First-principles data

Task: estimate the PET-OMat-S (machine-learned potential) result for Al4NPSb2 [R3m, #160].
Answer: lowest optical phonon at the zone centre (negative if imaginary) 41.38 cm⁻¹

Q: What does GFN1-xTB (tight binding) give for GeSi7C7Sn [P3m1, #156]?
A: The lowest optical phonon at the zone centre (negative if imaginary) is 53.61 cm⁻¹.

Task: estimate the r2SCAN result for RuCo3Si8 [R-3m] (at 8 GPa).
Answer: density of states within about 0.4 eV of the Fermi level 0.304 states/eV per atom

Q: What does PBE give for Mn6Ga2CN [P4/mmm, #123] (-2.25% uniaxial strain along [001], other dimensions held)?
A: The net magnetic moment is 0.69 μB/atom.

Task: estimate the PBE result for ordered ZnS0.6Se0.2Te0.2 [R3m, #160].
Answer: formation energy -0.67 eV/atom

Q: What does PBEsol give for AuInCr4S8 [F-43m]?
A: The volume is 18.3 Å³/atom.

Task: estimate the HSE06 result for RbFeTe2 [C2/c, #15] (on the lattice of KFeTe2).
Answer: calculated smallest direct gap 1.448 eV and largest spin moment on one atom 3.528 μB

Q: What does PBE give for ordered Ge0.5Si0.5O2 [P6_3, #173]?
A: The volume is 17.0 Å³/atom.

Q: What does r2SCAN give for B2 RuAl [Pm-3m, #221] (on the lattice of RuGa)?
A: The mean distance to the nearest neighbour is 2.598 Å and the mean distance from the Al site to its 8 nearest neighbours is 2.598 Å.

Q: What does HSE06 give for rutile TiO2?
A: The calculated smallest direct gap is 3.144 eV.
Measurements on it find a smallest direct gap of 3.2 eV (rutile).

Q: What does PBEsol give for KLaHfO4 [P4/nmm, #129] (remark: doubtful)?
A: The hole mass (harmonic mean over directions) is 6.230 m_e.

Task: estimate the PBEsol result for ZrWSe4 [P4/mmm, #123].
Answer: density of states within about 0.2 eV of the Fermi level 0.953 states/eV per atom

Task: estimate the r2SCAN result for LiPd2Cd [Fm-3m].
Answer: lowest optical phonon at the zone centre (negative if imaginary) 121.1 cm⁻¹

Task: estimate the r2SCAN result for a sheet of GeTe (+2% biaxial strain in its plane).
Answer: lowest optical phonon at the zone centre (negative if imaginary) 66.17 cm⁻¹

Task: estimate the LDA result for CoIn3 [P6_3/mmc, #194] (remark: doubtful).
Answer: density of states within about 0.2 eV of the Fermi level 0.793 states/eV per atom

Q: What does PBEsol give for NbOSe [Cmmm, #65]?
A: The lattice constant a is 6.689 Å, the lattice constant b is 9.091 Å, the lattice constant c is 3.209 Å, the density is 6.394 g/cm³ and the mean distance to the nearest neighbour is 2.217 Å.